First-principles data

When BaZnO2 (Cmcm) is calculated with r²SCAN, the density is 6.29 g/cm³, the energy above competing phases is 6 meV/atom and the cohesive energy is 4.55 eV/atom.

When a (110)-oriented L21 MgNi2Sn surface is calculated with RPBE, the adsorption energy of OH by RPBE is -0.50 eV, the adsorption energy of Cl by RPBE is -1.31 eV and the adsorption energy of Cl less that of OH by RPBE is -0.81 eV.

When a (110)-oriented W4Cr5 surface (I4/mmm) is calculated with RPBE, the adsorption energy of H by RPBE is -0.78 eV, the adsorption energy of N by RPBE is -2.05 eV and the adsorption energy of H less that of N by RPBE is 1.27 eV.

We ran r2SCAN+rVV10 on perovskite HoMnO3 (remark: 4f moments left out) and found that its largest atomic moment is 3.23 μB, its magnetisation is 0.00 T and its lead of parallel spins over the best other order is -7 meV per magnetic atom.

When a Zr-on-vanadium substitution (Zr(V)) in Bi24V2O41 (P222) is calculated with r2SCAN, against HSE06's band edges, the defect's donor level, below the conduction-band bottom is 2.01 eV, the defect's acceptor level, above the valence-band top is 0.78 eV, the defect's deepest level, from the nearer band edge is 0.78 eV, the peak of the defect's emission is 1.31 eV and the defect's classical barrier to capture is 0.53 eV.

When K4CaI6 (R-3c) is calculated with r2SCAN+rVV10, the net moment is 0.00 μB per atom.

When GaSiSe3 (P-31m) is calculated with r2SCAN+rVV10, the bulk modulus is 37 GPa.

We ran r²SCAN on BiCd2VO6 (Cmc2_1) and found that its depth of the self-trapped hole's level is 0.84 eV and its hole self-trapping energy is 0.299 eV.

We ran GW (G0W0 from HSE06) on AgHg2GaTe4 (I-42m) (start: HSE06) and found that its calculated band gap is 0.75 eV.

We ran r2SCAN, against HSE06's band edges on a Cu interstitial (Cu(i)) in SrAl2O4 (P2_1) and found that its defect's donor level, below the conduction-band bottom is 1.07 eV, its defect's deepest level, from the nearer band edge is 1.54 eV and its defect's acceptor level, above the valence-band top is 4.88 eV.

When BaY2Se3 (P-3m1) is calculated with r2SCAN+rVV10, the net moment is 0.00 μB per atom.

We ran r2SCAN+rVV10 on HgBeSe2 (I-42d) and found that its net moment is 0.00 μB per atom.

We ran r²SCAN on Nd2ZnPtO6 (P2_1/c) and found that its density is 8.69 g/cm³ and its energy above competing phases is -22 meV/atom.

We ran r²SCAN on BaSm2Mo4O16 (C2/c) and found that its energy of formation is -2.74 eV per atom.

When BaAu2Zn3 (C2/m) is calculated with r²SCAN, the density is 9.25 g/cm³, the energy above competing phases is 47 meV/atom, the cohesive energy is 2.64 eV/atom and the states at Fermi level is 0.33 per eV per atom.

We ran r²SCAN on the (114) surface of Ba3Pt4As4 (Immm) and found that its work function is 3.32 eV.